Calculated properties

Crystal  Case  Functional  Mean Born effective charge of Mg [e]  Mean Born effective charge of Hf [e]  Mean Born effective charge of Zr [e]  Mean Born effective charge of W [e]  Mean Born effective charge of O [e]
monoclinic P21/c Hf$_{0.5}$Zr$_{0.5}$O$_2$ co-doped with Mg (6.25%) and W (6.25%) on the cation sublattice  stress-free, one quasi-random Hf14Zr14Mg2W2O64 cell  r2SCAN+rVV10  2.38  5.20  5.27  6.84  -2.58